Simulation summary

* carbon substituting for selenium in a free-standing black-phosphorus-like puckered SnSe monolayer: r²SCAN+rVV10 + SOC (remark: depends on the cell's size; one charge is never the lowest in HSE06 (negative U); such values missed their lab check) transition level above valence band (+1/0) -0.17 eV, transition level below conduction band (+1/0) 1.47 eV, transition level relative to the vacuum level (+1/0) -4.81 eV
* an adatom of Au on free-standing monolayer GaSe: r²SCAN+rVV10 + SOC (remark: such values missed their lab check) transition level above valence band (+1/0) 0.81 eV, transition level below conduction band (+1/0) 1.76 eV, transition level relative to the vacuum level (+1/0) -5.25 eV, transition level above valence band (0/-1) 2.11 eV, transition level below conduction band (0/-1) 0.46 eV, transition level relative to the vacuum level (0/-1) -3.95 eV
* germanium, H–Sn complex (H_i–Sn_Ge), net spin moment: 1 μB for charge 0, 0 μB for charge -1: DFT-HSE06 (remark: one charge is never the lowest (negative U)) transition level above valence band (0/-1) 0.23 eV, transition level below conduction band (0/-1) 0.56 eV
* monoclinic zirconia, O–Si complex (O_i–Si_Zr), minimum-energy configuration at every charge state: DD-r²SCAN (remark: not checked against measurements) transition level above valence band (0/-2) 2.67 eV, pressure coefficient of the transition level's height above the valence band (0/-2) -7 meV/GPa, pressure coefficient of the transition level's depth below the conduction band (0/-2) 8 meV/GPa
* Cr on Mo's site beside a vacancy of S in free-standing monolayer 2H-MoS2: r²SCAN+rVV10 (remark: such values missed their lab check) transition level above valence band (-1/-2) 2.46 eV, transition level below conduction band (-1/-2) -0.69 eV, transition level relative to the vacuum level (-1/-2) -3.70 eV
* monoclinic gallium oxide, substitutional Pt on the Ga site, 4i lattice site, nearest-neighbour shell of 6 O atoms, mean separation 2.00 Å: DD-RSH-CAM (remark: spin-orbit coupling matters here, and is left out; less sure for a partly filled d or f shell; a lower state may be missing; the carriers may be the host's own; a charge may not be stable; the host's gap may be too wide) transition level above valence band (+3/+2) 0.56 eV, transition level below conduction band (+3/+2) 5.19 eV, transition level above valence band (+2/+1) 0.98 eV, transition level below conduction band (+2/+1) 4.76 eV
* α-quartz silica [P3221], substitutional As on the O site, minimum-energy configuration at every charge state: DFT-HSE06 (remark: not checked against measurements) transition level above valence band (0/-1) 5.12 eV, pressure coefficient of the transition level's height above the valence band (0/-1) 42 meV/GPa, pressure coefficient of the transition level's depth below the conduction band (0/-1) 63 meV/GPa
* magnesium oxide, substitutional P on the O site, net spin moment: 0 μB for charge +5, 1 μB for charge +4: DD-r²SCAN (remark: it has rearranged away from the named sites; one charge is never the lowest (negative U); an unsure charge correction) transition level above valence band (+5/+4) 3.16 eV, transition level below conduction band (+5/+4) 5.46 eV
* tetragonal perovskite lead titanate, substitutional C on the O site, Wyckoff position 2c, coordinated by 2 Ti at an average distance of 1.97 Å: r²SCAN with HSE06 band edges (remark: the host's gap is unsure) transition level above valence band (+4/-2) 1.72 eV, transition level below conduction band (+4/-2) 1.33 eV
* Sn_W+V_Se defect complex in free-standing 2H-WSe2 single layer: dielectric-dependent range-separated hybrid r²SCAN (remark: such values missed their lab check) transition level above valence band (-1/-2) 2.22 eV, transition level below conduction band (-1/-2) 0.36 eV, transition level relative to the vacuum level (-1/-2) -3.55 eV
* aluminum arsenide, substitutional I on the As site: DD-RSH-CAM (remark: a charge may not be stable) transition level above valence band (+2/+1) 1.77 eV, transition level below conduction band (+2/+1) 0.47 eV, transition level above valence band (+1/0) 1.85 eV, transition level below conduction band (+1/0) 0.38 eV
* interstitial silicon within the layer of free-standing single-layer 2H-MoTe2: DFT-HSE06 (remark: such values missed their lab check) transition level above valence band (+1/0) -0.14 eV, transition level below conduction band (+1/0) 1.71 eV, transition level relative to the vacuum level (+1/0) -5.36 eV
* trigonal yttrium oxyfluoride, substitutional B on the F site: r²SCAN with HSE06 band edges (remark: a charge may not be stable; an unsure finite-size correction; the carriers may be the host's own; the host's gap may be too narrow) transition level above valence band (-3/-4) 6.34 eV, transition level below conduction band (-3/-4) 0.29 eV
* gallium substituting for tin in a free-standing black-phosphorus-like puckered SnS monolayer: dielectric-dependent range-separated hybrid r²SCAN (remark: such values missed their lab check) transition level above valence band (+1/-1) 1.67 eV, transition level below conduction band (+1/-1) 1.41 eV, transition level relative to the vacuum level (+1/-1) -4.00 eV
* ordered Hf0.5Zr0.5O2 [Pc], Si–F complex (Si_Hf–F_O), atomically ordered alloy, global-minimum geometry for each charge state q: DFT-r2SCAN (remark: its two charges lie on unlike sites or axes; not checked against measurements) transition level above valence band (+1/-1) 4.21 eV, pressure coefficient of the transition level's height above the valence band (+1/-1) 7 meV/GPa, pressure coefficient of the transition level's depth below the conduction band (+1/-1) 6 meV/GPa
* zinc-blende GaAs [F-43m], interstitial Si: r²SCAN with HSE06 band edges (remark: a lower state may be missing; the guest may have taken a host atom's site; spin-orbit coupling matters here, and is left out) transition level above valence band (+2/0) 0.84 eV, transition level below conduction band (+2/0) 0.51 eV